Calculated properties

Task: estimate the transition-state theory on HSE06//r2SCAN+rVV10 with r2SCAN+rVV10's prefactor result for a single Zr adatom on bare α-quartz SiO2(0001), closed by siloxane bridges (remark: the same calculation in r2SCAN+rVV10 missed its lab check on barriers; only a scale, as the barrier is under 3 kT).
Answer: rate per path of hopping in the second easiest direction (25 °C) 5.7e+11 s⁻¹, rate per path of hopping in the second easiest direction (100 °C) 7.9e+11 s⁻¹, rate per path of hopping in the second easiest direction (250 °C) 1.2e+12 s⁻¹ and rate per path of hopping in the second easiest direction (400 °C) 1.4e+12 s⁻¹

Task: estimate the transition-state theory on PBEsol with r2SCAN+rVV10's prefactor result for an isolated N adatom on Mo(211) (remark: the same calculation in r2SCAN+rVV10 missed its lab check on barriers).
Answer: rate per path of hopping in the second easiest direction (25 °C) 2e-06 s⁻¹, rate per path of hopping in the second easiest direction (100 °C) 0.011 s⁻¹, rate per path of hopping in the second easiest direction (250 °C) 210 s⁻¹ and rate per path of hopping in the second easiest direction (400 °C) 50000 s⁻¹

Task: estimate the transition-state theory on PBEsol result for a single V adatom on Rh(110) (remark: the same calculation in r2SCAN+rVV10 missed its lab check on barriers; the adatom is metastable, as it's lower once it enters or rearranges the surface; functionals disagree on its spin).
Answer: rate per path of hopping in the second easiest direction (25 °C) 4e-12 s⁻¹, rate per path of hopping in the second easiest direction (100 °C) 2.1e-07 s⁻¹, rate per path of hopping in the second easiest direction (250 °C) 0.051 s⁻¹ and rate per path of hopping in the second easiest direction (400 °C) 50 s⁻¹

Q: What does transition-state theory on r2SCAN+rVV10 with PBEsol's prefactor give for a single Ag adatom on Ru(10-10) (remark: this method missed its lab check on barriers; the slab's magnetism may be an artefact)?
A: The rate per path of hopping in the second easiest direction (25 °C) is 7.4 s⁻¹, the rate per path of hopping in the second easiest direction (100 °C) is 1400 s⁻¹, the rate per path of hopping in the second easiest direction (250 °C) is 590000 s⁻¹ and the rate per path of hopping in the second easiest direction (400 °C) is 1.6e+07 s⁻¹.